Rb2Mg2SbBi in P4mm; r²SCAN; mean electron effective mass 0.13 electron masses
La₂CuGaSb in #123; HSE; calculated band gap 0.0 eV
BaYNO in #123; B1WC (remark: doubtful); calculated smallest direct gap 0.827 eV
Ca₂CdCuGa₆ in #21; vdW-DF3-opt2; formation energy -0.4 eV per atom